Simulation summary

Crystal & Symmetry & Theory & Result & experiment \\
\hline
Sr3PbS & Cmcm & r2SCAN & density ρ 4.69 g/cm3; formation energy with respect to competing phases 103 meV per atom; cohesive energy Ec 3.54 eV/atom; density of states at the Fermi level 0.36 per eV per atom & - \\
Pb2BiO6 & P-3 & r2SCAN & density ρ 8.93 g/cm3; formation energy with respect to competing phases 84 meV per atom; cohesive energy Ec 3.70 eV/atom; density of states at the Fermi level 0.03 per eV per atom & - \\
GeSeS & Pmmn & r²SCAN+rVV10 & density ρ 4.26 g/cm3; cohesive energy Ec 3.59 eV/atom & GeSeS (β): density = 3.6 g/cm³ (after shock compression) \\
BaHfAl & P4/nmm & r2SCAN & density ρ 5.96 g/cm3; formation energy with respect to competing phases 294 meV per atom; cohesive energy Ec 4.02 eV/atom; density of states at the Fermi level 0.63 per eV per atom & - \\
Zr4Ta2Mn7 & R-3m & r2SCAN & density ρ 8.44 g/cm3; formation energy with respect to competing phases 36 meV per atom; cohesive energy Ec 4.82 eV/atom; density of states at the Fermi level 0.64 per eV per atom & - \\
SrCaSi & Pnma & r2SCAN & density ρ 2.85 g/cm3; formation energy with respect to competing phases -20 meV per atom; cohesive energy Ec 3.40 eV/atom & - \\
Nb4P3N & Pmm2 & r²SCAN+rVV10 & density ρ 6.79 g/cm3; formation energy with respect to competing phases 179 meV per atom; cohesive energy Ec 6.33 eV/atom; density of states at the Fermi level 0.08 per eV per atom & - \\
Nb8C & C2/m & r2SCAN & density ρ 8.33 g/cm3; formation energy with respect to competing phases 21 meV per atom; cohesive energy Ec 6.74 eV/atom; density of states at the Fermi level 1.04 per eV per atom & - \\
Au3AlO4 & Cccm & r2SCAN & density ρ 9.63 g/cm3; formation energy with respect to competing phases 94 meV per atom; cohesive energy Ec 4.17 eV/atom & - \\
Ca2Sc2O5 & P-1 & r2SCAN & density ρ 3.43 g/cm3; formation energy with respect to competing phases 83 meV per atom; cohesive energy Ec 6.44 eV/atom & - \\
TaMoO & Cmc2_1 & r2SCAN & density ρ 11.62 g/cm3; formation energy with respect to competing phases 134 meV per atom; cohesive energy Ec 6.89 eV/atom; density of states at the Fermi level 0.45 per eV per atom & - \\
NbFe2Au7 & P4/mmm & r2SCAN & density ρ 15.12 g/cm3; formation energy with respect to competing phases 178 meV per atom; cohesive energy Ec 3.84 eV/atom; density of states at the Fermi level 0.56 per eV per atom & - \\